Simulation summary

monoclinic CaV2O6 [#12], -1.2% biaxial strain in the (001) plane; r2SCAN; volume: 14.0 A^3/atom
monoclinic SnSi4O9 [#5]; r2SCAN; hole effective mass mh* harmonically averaged over directions: 2.972 m₀
cubic CmO2 [#225], -0.5% biaxial strain in the (111) plane; PBEsol; total magnetic moment per atom: 2.00 Bohr magnetons per atom
monoclinic MgBeMn2Te4 [#8]; HSE06; average electron effective mass: 0.70 m₀
Br [P21/c]; G0W0+BSE; binding energy of the lowest Q = 0 exciton: 0.431 eV
tetragonal HfFe2Al [#123], P4/mmm order with 67% unlike pairs; TM; density of states within about 0.4 eV of the Fermi energy: 0.879 states/eV per atom; max. atomic spin moment ms: 0.424 Bohr magnetons
InAlB2N4 [P3m1]; LDA; K0: 232 GPa
rhombohedral B2Al5P7 [#160], at 2 GPa; r2SCAN; volume: 17.7 A^3/atom
MoPd2Ag [P4/mmm], at 16 GPa; HSEsol; volume: 14.4 A^3/atom
rhombohedral PbBi2HfO6 [#146]; MACE-MPA-0 (machine-learned potential); lowest zone-center optical phonon frequency (negative if imaginary): 59.41 cm-1
cubic Ge6SiO8 [#216]; HSE06; volume: 16.2 A^3/atom
MgPb3Se2Te2 [Cmm2]; PET-MAD-S 1.6 (machine-learned potential); G_VRH: 19.30 GPa; VRH Young's modulus: 49.18 GPa; νH: 0.274; speed of sound (longitudinal, polycrystalline): 2.995 km/s; speed of sound (shear waves, polycrystal): 1.671 km/s; ΘD (elastic): 174.8 K